DFT results

Formula	Symmetry	Case	Functional	Remark	Result
the reaction SiH3N(CH3)2* → N(CH3)2* + SiH3* on Si-terminated NiSi2(111) precovered with 3.5 N(CH3)2 per nm²	-	1.15 nm² cell	rev-vdW-DF2	the layer rearranges into a higher form than its reference, and a lower one may exist	d_TS(N-Si), breaking bond 2.38 Å; abs(ν_imag) at the TS, rigid slab 253 cm^-1; net Bader charge of the adsorbate at the transition state -0.52 e; ZPE correction to the forward barrier 0.03 eV
amorphous In-Ga oxide (In:Ga = 1:2)	-	Ga atom (bonded to 5 O at 1.89 to 1.99 Å), defect-free, quenched sample 5	r²SCAN with semicore states	such values missed their lab check; a learned potential made the glass	⁷¹Ga QCC (C_Q) -11.6 MHz
monoclinic hafnium oxide	P21/c	Nb at the Hf position paired with Sc at the Hf position, charge -1, spin 1/2, about C1 symmetry, nucleus: Nb with 7 O at 1.96 to 2.28 Å, part of the defect and with the most spin	hybrid DFT (HSE06)	-	N↑ − N↓ in the atom's Voronoi cell 0.776 electrons; l = 0 projected spin population in the atom's PAW sphere 0.006 electrons; l = 1 component of the spin population in the atom's PAW sphere 0.007 electrons; atomic d spin population ρ_d (PAW sphere) 0.758 electrons
amorphous indium gallium oxide with an atomic In:Ga ratio of 1:1	-	Ga atom (bonded to 4 O; to 5 O without the defect; 2.18 Å from the defect) at an O vacancy (charge +2; the missing O was bonded to 3 In and 1 Ga; nearest metals In at 2.1 Å, Ga at 2.2 Å, In at 2.3 Å, In at 2.6 Å and Ga at 3.4 Å)	HSE06 on r²SCAN geometries	such values missed their lab check; a learned potential made the glass	⁷¹Ga QCC (C_Q) 19.7 MHz